ordered Al0.25Ga0.75P [P-43m] | revPBE | volume per atom 21.6 Å³ per atom
L10 FeNi, (110) facet, 5.2-Å-thick slab | DFT (PBEsol) | work function φ 4.78 eV
BrC2IY2 [Cm], two-dimensional crystal, 1L | PET-MAD-S 1.6 (machine-learned potential) (remark: doubtful: it includes the strain energy of another functional's geometry) | ΔH_f -1.27 eV per atom
3R-CuO2Rh, (10-10) facet, 3.5-Å-thick slab | DFT (PBEsol) | work function φ 5.45 eV